| compound | space group | system | method | result | experiment |
|---|---|---|---|---|---|
| AlInGa₂O₆ | P3̄m1, #164 | +1.5% (101̄0) biaxial strain, out-of-plane dimension fixed | HSE06@PBE | calculated bandgap energy 3.27 eV | - |
| Hf3V2N5 | R-3m | +3% biaxial strain in the (0001) plane | PBEsol | density of states within about 0.2 eV of the Fermi energy 0.544 states/eV per atom; strain energy 26.23 meV atom⁻¹; avg. in-plane stress (+ = tension) 13.01 GPa | - |
| W₂S₃Se | P3m1, #156 | - | GFN1-xTB (tight binding) | average volume per atom 17.4 A^3/atom | - |
| Zn₂Cl₃Br | P6̄m2, #187 | - | PBEsol+D3(BJ) | electron effective mass 0.22 m_0 | - |
| 3C-SiC | F-43m | - | GFN1-xTB (tight binding) | electron effective mass 0.43 m_0 | electron mass 0.31 m_e (zincblende) |
| W₃MoSe₈ | P6̄m2, #187 | cell parameters taken from W₃MoS₈ | rVV10 | c13 53.48 GPa; c33 168.7 GPa; c44 43.18 GPa; Hill-averaged Poisson ratio 0.253 | - |
| HfSi₃O₈ | P2/m, #10 | - | PBE | calculated direct band gap 1.643 eV | - |
| CuBr2 | P-3m1 | - | HSE06 | calculated bandgap energy 0.00 eV | - |